Simulation summary

Compound & Space group & System & Method & Result \\
\hline
trigonal ordered In$_{0.5}$Sc$_{0.5}$N & No. 156 & - & SevenNet-0 (machine-learned potential) & Hill shear modulus 58.53 GPa; Young's modulus E in the Hill approximation 155.3 GPa; maximum phonon frequency at Γ (simulation cell) 545.6 1/cm; energy relative to the P$\bar{3}$m1 ordering with 50% unlike pairs -7.987 meV/atom; Poisson's ratio from the Hill-averaged bulk and shear moduli 0.327; longitudinal sound speed in the polycrystalline material 6.453 km/s \\
orthorhombic Ca$_3$Cu$_2$O$_5$ & No. 71 & (010) biaxial strain, ε = -1% & PET-MAD-S 1.6 (machine-learned potential) & E$_{strain}$ 1.736 meV/atom; average in-plane stress (tensile positive) -2.381 GPa \\
tetragonal NbSi$_5$C$_6$ & No. 115 & - & GFN1-xTB (tight binding) & average DOS within approximately ±0.4 eV of the Fermi level 0.322 states/eV per atom; Hill shear modulus 94.59 GPa; Young's modulus E in the Hill approximation 241.4 GPa; elastic stiffness coefficient c$_{11}$ 343.8 GPa; elastic stiffness coefficient c$_{12}$ 67.49 GPa; elastic stiffness coefficient c$_{13}$ 128.6 GPa \\
NaLuRhSb & P-43m & - & PBEsol & atomic volume 20 Å³ per atom \\